Simulation summary

* monoclinic InAlB4N6 [No. 8]: DFT-PBE density 3.745 g/cm³, mean distance to the nearest neighbour 1.589 Å, lattice constant a 13.04 Å, lattice constant b 2.663 Å, lattice constant c 8.171 Å, β of the conventional cell 122.8 °
* cubic PtIr3 [No. 221]: DFT-PBE density 21.68 g/cm³, mean distance to the nearest neighbour 2.754 Å, lattice constant a 3.895 Å, mean distance from Pt to its 12 nearest neighbours 2.754 Å, mean distance from Ir to its 12 nearest neighbours 2.754 Å